{"compound": "Pb6 S7 Sn1", "space_group": "Immm, orthorhombic", "system": "neutral tin-on-lead antisite defect (site 3 of 3), 28-atom cell, from the pure elements", "method": "OFR2", "remark": "doubtful: it includes the strain energy of another functional's geometry", "E_form [eV]": 0.5}
{"compound": "Pb2HgS3", "space_group": "C2/m", "method": "DFT (LDA)", "remark": "doubtful: it includes the strain energy of another functional's geometry", "enthalpy of formation [eV atom⁻¹]": -0.4}
{"compound": "Cu1 Pt2 Y1", "space_group": "I4/mmm, tetragonal", "method": "r²SCAN+SOC", "electronic density of states near the Fermi level (within about 0.2 eV) [states/eV per atom]": 0.308, "mean magnitude of the group velocity on the Fermi surface [10⁵ m/s]": 6.484}
{"compound": "Cd1 K2 O7 P2", "space_group": "C2/c, monoclinic", "system": "fluorine substitutional on oxygen (site 3 of 4), 1 in 14", "method": "DFT-r2SCAN", "energy of substitution [eV]": 1.9}